VN/Al0.67Sc0.33N/VN stack in short circuit ((0001)-oriented wurtzite film, N-terminated (111) electrodes), 8-cation-layer film, minority cations ordered in zigzag chains, NaCl-type VN electrodes strained to the film's lattice, monodomain, sharp interfaces by PBEsol on r²SCAN+rVV10 geometries (remark: the same calculation in HSE06 missed its lab check; an electrode reconstructed; sensitive to spin) → EC − EF at the interface that the polarisation points away from 1.92 eV, conduction-band offset from the electrode Fermi level (P toward the interface) 1.88 eV, hole injection barrier at the electrode from which the polarization points away 0.78 eV, hole Schottky barrier height with polarization pointing toward the interface 0.83 eV
short-circuited TiN(111)/Hf0.5Zr0.5O2(001)/TiN(111) capacitor with a polar Pca2_1 film and Ti-terminated electrodes, abrupt-interface monodomain model, ordered alloy 8 cation planes thick, TiN (rock salt) epitaxially strained to the film, P vs. cubic fluorite, added O coverage of 1/6 per outermost cation at the upper interface, P toward the lower interface by r²SCAN+rVV10 (remark: the same calculation in HSE06 missed its lab check; the film became distorted at an interface) → EC − EF at the interface that the polarisation points away from 0.80 eV, conduction-band offset from the electrode Fermi level (P toward the interface) 0.52 eV, hole injection barrier at the electrode from which the polarization points away 3.79 eV, hole Schottky barrier height with polarization pointing toward the interface 4.06 eV
Pca21 ZrO2(001) capacitor with SrO-terminated SrVO3(001) electrodes under short-circuit boundary conditions, 8 cation planes thick, cubic perovskite SrVO3 strained to fit the film, abrupt single-domain model, polarization counted from cubic fluorite by PBEsol on r²SCAN+rVV10 geometries (remark: the same calculation in HSE06 missed its lab check; the electrode is strained by up to 6.3%; sensitive to spin) → EC − EF at the interface that the polarisation points away from 1.34 eV, conduction-band offset from the electrode Fermi level (P toward the interface) 1.55 eV, hole injection barrier at the electrode from which the polarization points away 2.50 eV, hole Schottky barrier height with polarization pointing toward the interface 2.29 eV
shorted PbTiO3-based FeCAP (P4mm phase, (001) orientation) with Pt(001) electrodes, 21 cation planes thick, ending in PbO, fcc Pt strained to fit the film, abrupt single-domain model by HSE06 band edges on the r²SCAN+rVV10 line-up (remark: this method missed its lab check) → EC − EF at the interface that the polarisation points away from 1.73 eV, conduction-band offset from the electrode Fermi level (P toward the interface) 1.39 eV, hole injection barrier at the electrode from which the polarization points away 1.20 eV, hole Schottky barrier height with polarization pointing toward the interface 1.54 eV
Pca21 ZrO2(001) capacitor with NiO2-terminated LaNiO3(001) electrodes under short-circuit boundary conditions, 8 cation planes thick, cubic perovskite LaNiO3 strained to fit the film, abrupt single-domain model, polarization counted from cubic fluorite by r²SCAN+rVV10 (remark: the same calculation in HSE06 missed its lab check; the electrode is strained by up to 5.7%; an electrode reconstructed; carriers spilled into the film in r2SCAN+rVV10, so barriers and fields reflect a pinned band edge, not the interface) → EC − EF at the interface that the polarisation points away from 4.44 eV, conduction-band offset from the electrode Fermi level (P toward the interface) 4.04 eV, hole injection barrier at the electrode from which the polarization points away -0.02 eV, hole Schottky barrier height with polarization pointing toward the interface 0.38 eV
(001)-oriented polar orthorhombic Hf0.5Zr0.5O2 (space group Pca2_1) between short-circuited (0001)-oriented rhenium electrodes, hcp rhenium strained onto a cation-ordered film of 8 cation planes, sharp-interface monodomain model, polarization relative to the cubic CaF₂-type structure by LDA on r²SCAN+rVV10 geometries (remark: the same calculation in HSE06 missed its lab check; the electrode is strained by up to 5.5%) → EC − EF at the interface that the polarisation points away from 1.39 eV, conduction-band offset from the electrode Fermi level (P toward the interface) 1.90 eV, hole injection barrier at the electrode from which the polarization points away 2.63 eV, hole Schottky barrier height with polarization pointing toward the interface 2.12 eV
slab of Pca2_1 Hf0.5Zr0.5O2(111) in contact on both sides with the Si face of short-circuited CoSi2(111) electrodes, film: 6 cation layers of ordered alloy, electrodes: fluorite-type CoSi2 strained to film, model: abrupt and single-domain, polarization reference: cubic fluorite by HSE06 band edges on the r²SCAN+rVV10 line-up (remark: this method missed its lab check) → EC − EF at the interface that the polarisation points away from 1.91 eV, conduction-band offset from the electrode Fermi level (P toward the interface) 1.91 eV, hole injection barrier at the electrode from which the polarization points away 3.87 eV, hole Schottky barrier height with polarization pointing toward the interface 3.87 eV
(111)-oriented polar orthorhombic Hf0.5Zr0.5O2 (space group Pca2_1) between short-circuited (0001)-oriented ruthenium electrodes, 6 cation planes thick, ordered alloy, hcp Ru strained to fit the film, abrupt single-domain model, polarization counted from cubic fluorite, with Ta in place of all the outermost cations and 1/2 O added for each outermost cation at its top interface, polarized away from the top interface by TASK on r²SCAN+rVV10 geometries (remark: the same calculation in HSE06 missed its lab check) → EC − EF at the interface that the polarisation points away from 1.47 eV, conduction-band offset from the electrode Fermi level (P toward the interface) 2.44 eV, hole injection barrier at the electrode from which the polarization points away 3.86 eV, hole Schottky barrier height with polarization pointing toward the interface 2.89 eV
ferroelectric orthorhombic (Pca2_1) ZrO2(111) sandwiched between short-circuited Pt(111) electrodes, tFE = 6 cation layers, Pt (fcc) strained to the FE, abrupt interfaces, single domain, P referenced to Fm-3m fluorite by LDA on r²SCAN+rVV10 geometries (remark: the same calculation in HSE06 missed its lab check) → EC − EF at the interface that the polarisation points away from 1.94 eV, conduction-band offset from the electrode Fermi level (P toward the interface) 1.85 eV, hole injection barrier at the electrode from which the polarization points away 1.84 eV, hole Schottky barrier height with polarization pointing toward the interface 1.92 eV
(001)-oriented polar orthorhombic Hf0.5Zr0.5O2 (space group Pca2_1) between short-circuited (111)-oriented iridium electrodes, 8 cation layers, ordered cation arrangement, fcc iridium pseudomorphic to the film, single ferroelectric domain, abrupt junctions, P relative to centrosymmetric cubic fluorite by PBEsol with a finer k-mesh on r²SCAN+rVV10 geometries (remark: the same calculation in HSE06 missed its lab check; the electrode is strained by up to 6.7%) → EC − EF at the interface that the polarisation points away from 2.50 eV, conduction-band offset from the electrode Fermi level (P toward the interface) 2.60 eV, hole injection barrier at the electrode from which the polarization points away 1.57 eV, hole Schottky barrier height with polarization pointing toward the interface 1.47 eV
P4mm KNbO3(001) slab between two NbO2-terminated SrNbO3(001) electrodes held at the same potential, 17 cation planes thick, ending in KO, cubic perovskite SrNbO3 strained to fit the film, abrupt single-domain model, polarity named as it started by RPBE on r²SCAN+rVV10 geometries (remark: the same calculation in HSE06 missed its lab check; the film lost most of its polarization as it relaxed; sensitive to the k-mesh; carriers spilled into the film in r2SCAN+rVV10, so barriers and fields reflect a pinned band edge, not the interface; rough, as the potential in the film isn't linear) → EC − EF at the interface that the polarisation points away from -0.47 eV, conduction-band offset from the electrode Fermi level (P toward the interface) -0.47 eV, hole injection barrier at the electrode from which the polarization points away 2.08 eV, hole Schottky barrier height with polarization pointing toward the interface 2.08 eV
short-circuited metal-insulator-metal stack (metal: Pt(111), insulator: wurtzite Al0.67Sc0.33N(0001)), 8 cation planes thick, ordered alloy with zigzag chains of the rarer cation, fcc Pt strained to fit the film, abrupt single-domain model, with Al in place of all the outermost cations at its top interface, polarized toward the top interface by PBEsol with a finer k-mesh on r²SCAN+rVV10 geometries (remark: the same calculation in HSE06 missed its lab check) → EC − EF at the interface that the polarisation points away from 1.42 eV, conduction-band offset from the electrode Fermi level (P toward the interface) 1.58 eV, hole injection barrier at the electrode from which the polarization points away 1.33 eV, hole Schottky barrier height with polarization pointing toward the interface 1.17 eV
short-circuited metal-insulator-metal stack (metal: Pt(111), insulator: wurtzite ZnO(0001)), 8-cation-layer film, fcc Pt electrodes strained to the film's lattice, monodomain, sharp interfaces by PBEsol in Quantum ESPRESSO on r²SCAN+rVV10 geometries (remark: the same calculation in HSE06 missed its lab check; carriers spilled into the film in r2SCAN+rVV10, so barriers and fields reflect a pinned band edge, not the interface) → EC − EF at the interface that the polarisation points away from -0.38 eV, conduction-band offset from the electrode Fermi level (P toward the interface) 0.21 eV, hole injection barrier at the electrode from which the polarization points away 1.15 eV, hole Schottky barrier height with polarization pointing toward the interface 0.56 eV
t-phase (P42/nmc) HfO2(100) capacitor with shorted top and bottom Mo(110) electrodes, 8 cation planes thick, clamped to the polar phase's lattice, pseudocubic indices, fourfold axis in the plane along the polar phase's long axis, bcc Mo strained to fit the film, abrupt single-domain model by TASK on r²SCAN+rVV10 geometries (remark: the same calculation in HSE06 missed its lab check) → ΦBn averaged over both interfaces 1.85 eV, hole barrier height averaged over both interfaces 4.04 eV
(001)-oriented polar orthorhombic ZrO2 (space group Pca2_1) between short-circuited (111)-oriented rhodium electrodes, tFE = 8 cation layers, Rh (fcc) strained to the FE, abrupt interfaces, single domain, P referenced to Fm-3m fluorite by RPBE on r²SCAN+rVV10 geometries (remark: the same calculation in HSE06 missed its lab check) → EC − EF at the interface that the polarisation points away from 1.81 eV, conduction-band offset from the electrode Fermi level (P toward the interface) 2.16 eV, hole injection barrier at the electrode from which the polarization points away 2.14 eV, hole Schottky barrier height with polarization pointing toward the interface 1.79 eV
P4mm PbTiO3(001) slab between two SrO-terminated SrRuO3(001) electrodes held at the same potential, 17 cation planes thick, ending in TiO2, cubic perovskite SrRuO3 strained to fit the film, abrupt single-domain model, with Sn in place of all the outermost cations at its top interface, polarized toward the top interface by r²SCAN+rVV10 (remark: the same calculation in HSE06 missed its lab check; sensitive to spin; a band edge is near the Fermi level in r2SCAN+rVV10, so carriers may spill into the film) → EC − EF at the interface that the polarisation points away from 1.31 eV, conduction-band offset from the electrode Fermi level (P toward the interface) 0.05 eV, hole injection barrier at the electrode from which the polarization points away 0.59 eV, hole Schottky barrier height with polarization pointing toward the interface 1.85 eV
slab of hexagonal wurtzite Ga0.67Sc0.33N(0001) in contact on both sides with the Mo-terminated surface of short-circuited MoN(0001) electrodes, 8 cation planes thick, ordered alloy with zigzag chains of the rarer cation, NiAs-type MoN strained to fit the film, single domain by PBEsol with a finer k-mesh on r²SCAN+rVV10 geometries (remark: the same calculation in HSE06 missed its lab check; an interface reacted) → EC − EF at the interface that the polarisation points away from 0.92 eV, conduction-band offset from the electrode Fermi level (P toward the interface) 0.91 eV, hole injection barrier at the electrode from which the polarization points away 2.09 eV, hole Schottky barrier height with polarization pointing toward the interface 2.10 eV
short-circuited capacitor of tetragonal P4mm KNbO3(001) with Ir-terminated IrAl(001) electrodes, 17-cation-layer film, NbO2 termination, CsCl-structured IrAl strained to the film lattice, abrupt monodomain model by PBEsol on r²SCAN+rVV10 geometries (remark: the same calculation in HSE06 missed its lab check; the electrode is strained by up to 6.1%; sensitive to the k-mesh; carriers spilled into the film in r2SCAN+rVV10, so barriers and fields reflect a pinned band edge, not the interface) → EC − EF at the interface that the polarisation points away from 0.06 eV, conduction-band offset from the electrode Fermi level (P toward the interface) -0.55 eV, hole injection barrier at the electrode from which the polarization points away 1.49 eV, hole Schottky barrier height with polarization pointing toward the interface 2.09 eV
a shorted capacitor of tetragonal (P4mm) BaTiO3 (001) between Pt(001) electrodes, 17 cation planes thick, ending in TiO2, at -2% biaxial strain, fcc Pt strained to fit the film, abrupt single-domain model by r²SCAN+rVV10 (remark: the same calculation in HSE06 missed its lab check; sensitive to the k-mesh; carriers spilled into the film in r2SCAN+rVV10, so barriers and fields reflect a pinned band edge, not the interface) → EC − EF at the interface that the polarisation points away from 0.53 eV, conduction-band offset from the electrode Fermi level (P toward the interface) -0.25 eV, hole injection barrier at the electrode from which the polarization points away 1.75 eV, hole Schottky barrier height with polarization pointing toward the interface 2.53 eV
shorted BaTiO3-based FeCAP (P4mm phase, (001) orientation) with Cr(001) electrodes, 16 cation planes thick, ending in TiO2 below and BaO above, bcc Cr strained to fit the film, single domain, polarized away from the top interface by PBEsol with a finer k-mesh on r²SCAN+rVV10 geometries (remark: the same calculation in HSE06 missed its lab check; an interface reacted; carriers spilled into the film in r2SCAN+rVV10, so barriers and fields reflect a pinned band edge, not the interface) → EC − EF at the interface that the polarisation points away from -0.46 eV, conduction-band offset from the electrode Fermi level (P toward the interface) 0.07 eV, hole injection barrier at the electrode from which the polarization points away 2.29 eV, hole Schottky barrier height with polarization pointing toward the interface 1.76 eV
P4mm BaTiO3(001) slab between two SrO-terminated SrRuO3(001) electrodes held at the same potential, 17 cation planes thick, ending in TiO2, cubic perovskite SrRuO3 strained to fit the film, abrupt single-domain model, with Hf in place of all the outermost cations at its top interface, polarized away from the top interface by spin-polarized r²SCAN+rVV10 on geometries relaxed without spin (remark: the same calculation in HSE06 missed its lab check) → EC − EF at the interface that the polarisation points away from 0.98 eV, conduction-band offset from the electrode Fermi level (P toward the interface) 0.29 eV, hole injection barrier at the electrode from which the polarization points away 1.23 eV, hole Schottky barrier height with polarization pointing toward the interface 1.92 eV
FE BaTiO3 (tetragonal, P4mm, (001) orientation) contacted on both sides by TiC(001) electrodes shorted together, 16 cation planes thick, ending in TiO2 below and BaO above, rock-salt TiC strained to fit the film, abrupt single-domain model, polarized toward the top interface by HSE06 band edges on the r²SCAN+rVV10 line-up (remark: this method missed its lab check; the electrode is strained by up to 8.2%) → EC − EF at the interface that the polarisation points away from 1.10 eV, conduction-band offset from the electrode Fermi level (P toward the interface) 0.75 eV, hole injection barrier at the electrode from which the polarization points away 2.22 eV, hole Schottky barrier height with polarization pointing toward the interface 2.58 eV
a shorted capacitor of polar (Pca21) HfO2 (001) between RuAl(110) electrodes, 8 cation planes thick, CsCl-type RuAl strained to fit the film, abrupt single-domain model, polarization counted from cubic fluorite by LDA on r²SCAN+rVV10 geometries (remark: the same calculation in HSE06 missed its lab check) → EC − EF at the interface that the polarisation points away from 1.52 eV, conduction-band offset from the electrode Fermi level (P toward the interface) 1.93 eV, hole injection barrier at the electrode from which the polarization points away 2.81 eV, hole Schottky barrier height with polarization pointing toward the interface 2.40 eV
short-circuited metal-insulator-metal stack (metal: Al(111), insulator: wurtzite Al0.67Sc0.33N(0001)), 8 cation planes thick, ordered alloy with zigzag chains of the rarer cation, fcc Al strained to fit the film, abrupt single-domain model, with 1/3 N removed for each outermost cation at its top interface, polarized toward the top interface by HSE06 band edges on the r²SCAN+rVV10 line-up (remark: this method missed its lab check; an electrode reconstructed) → EC − EF at the interface that the polarisation points away from 1.20 eV, conduction-band offset from the electrode Fermi level (P toward the interface) 0.87 eV, hole injection barrier at the electrode from which the polarization points away 2.93 eV, hole Schottky barrier height with polarization pointing toward the interface 3.27 eV
(001)-oriented polar orthorhombic Hf0.5Zr0.5O2 (space group Pca2_1) between short-circuited (110)-oriented molybdenum electrodes, 8 cation planes thick, ordered alloy, bcc Mo strained to fit the film, abrupt single-domain model, polarization counted from cubic fluorite, with W in place of all the outermost cations and 1 O added for each outermost cation at its top interface, polarized toward the top interface by PBEsol on r²SCAN+rVV10 geometries (remark: the same calculation in HSE06 missed its lab check) → EC − EF at the interface that the polarisation points away from 1.41 eV, conduction-band offset from the electrode Fermi level (P toward the interface) 1.16 eV, hole injection barrier at the electrode from which the polarization points away 2.64 eV, hole Schottky barrier height with polarization pointing toward the interface 2.89 eV
short-circuited capacitor of tetragonal P4mm KNbO3(001) with Ru-terminated RuAl(001) electrodes, 17-cation-layer film, KO termination, CsCl-structured RuAl strained to the film lattice, abrupt monodomain model by RPBE on r²SCAN+rVV10 geometries (remark: the same calculation in HSE06 missed its lab check; the electrode is strained by up to 5.8%; sensitive to the k-mesh; carriers spilled into the film in r2SCAN+rVV10, so barriers and fields reflect a pinned band edge, not the interface) → EC − EF at the interface that the polarisation points away from 0.05 eV, conduction-band offset from the electrode Fermi level (P toward the interface) -0.35 eV, hole injection barrier at the electrode from which the polarization points away 1.59 eV, hole Schottky barrier height with polarization pointing toward the interface 1.99 eV
a shorted capacitor of wurtzite AlN (0001) between C-ended TaC(111) electrodes, 8 cation planes thick, rock-salt TaC strained to fit the film, abrupt single-domain model by TASK on r²SCAN+rVV10 geometries (remark: the same calculation in HSE06 missed its lab check) → EC − EF at the interface that the polarisation points away from 2.36 eV, conduction-band offset from the electrode Fermi level (P toward the interface) 4.22 eV, hole injection barrier at the electrode from which the polarization points away 3.69 eV, hole Schottky barrier height with polarization pointing toward the interface 1.83 eV
a shorted capacitor of wurtzite Zn0.67Mg0.33O (0001) between N-ended NbN(111) electrodes, 8 cation planes thick, ordered alloy with zigzag chains of the rarer cation, rock-salt NbN strained to fit the film, abrupt single-domain model by PBEsol on r²SCAN+rVV10 geometries (remark: the same calculation in HSE06 missed its lab check; an electrode reconstructed; a band edge is near the Fermi level in r2SCAN+rVV10, so carriers may spill into the film) → EC − EF at the interface that the polarisation points away from -0.18 eV, conduction-band offset from the electrode Fermi level (P toward the interface) -0.01 eV, hole injection barrier at the electrode from which the polarization points away 1.80 eV, hole Schottky barrier height with polarization pointing toward the interface 1.64 eV
(001)-oriented polar orthorhombic Hf0.5Zr0.5O2 (space group Pca2_1) between short-circuited (110)-oriented tungsten electrodes, film thickness 8 cation layers, ordered cations, bcc W constrained to the film's in-plane lattice, abrupt junctions, one domain, P vs. cubic fluorite, top interface fully Al-substituted in its last cation plane and deficient by 1/2 O per cation of that plane, P toward the bottom electrode by PBEsol on r²SCAN+rVV10 geometries (remark: the same calculation in HSE06 missed its lab check) → EC − EF at the interface that the polarisation points away from 2.11 eV, conduction-band offset from the electrode Fermi level (P toward the interface) 1.70 eV, hole injection barrier at the electrode from which the polarization points away 1.96 eV, hole Schottky barrier height with polarization pointing toward the interface 2.37 eV
a shorted capacitor of tetragonal (P4mm) PbZr0.5Ti0.5O3 (001) between Al(001) electrodes, 17 cation planes thick, ending in PbO, ordered alloy, fcc Al strained to fit the film, abrupt single-domain model by LDA on r²SCAN+rVV10 geometries (remark: the same calculation in HSE06 missed its lab check; an electrode reconstructed; a band edge may be pinned at the Fermi level) → EC − EF at the interface that the polarisation points away from 0.86 eV, conduction-band offset from the electrode Fermi level (P toward the interface) 0.26 eV, hole injection barrier at the electrode from which the polarization points away 1.49 eV, hole Schottky barrier height with polarization pointing toward the interface 2.09 eV
short-circuited metal-insulator-metal stack (metal: Mo(110), insulator: wurtzite Al0.67Sc0.33N(0001)), 6 cation layers thick, ordered alloy with zigzag minority-cation chains, bcc Mo strained to match the film, abrupt interfaces, single domain by RPBE on r²SCAN+rVV10 geometries (remark: the same calculation in HSE06 missed its lab check; the film is so thin that its interfaces distort its middle) → EC − EF at the interface that the polarisation points away from 0.78 eV, conduction-band offset from the electrode Fermi level (P toward the interface) 1.26 eV, hole injection barrier at the electrode from which the polarization points away 2.15 eV, hole Schottky barrier height with polarization pointing toward the interface 1.67 eV
short-circuited ZrN(111)/Hf0.5Zr0.5O2(001)/ZrN(111) capacitor with a polar Pca2_1 film and Zr-terminated electrodes, cation-ordered monodomain film of 8 cation layers, rocksalt ZrN electrodes strained to the film lattice, sharp interfaces, P relative to cubic fluorite by PBEsol on r²SCAN+rVV10 geometries (remark: the same calculation in HSE06 missed its lab check; the electrode is strained by up to 6.7%; a band edge is near the Fermi level in r2SCAN+rVV10, so carriers may spill into the film) → EC − EF at the interface that the polarisation points away from 0.73 eV, conduction-band offset from the electrode Fermi level (P toward the interface) 0.19 eV, hole injection barrier at the electrode from which the polarization points away 3.29 eV, hole Schottky barrier height with polarization pointing toward the interface 3.83 eV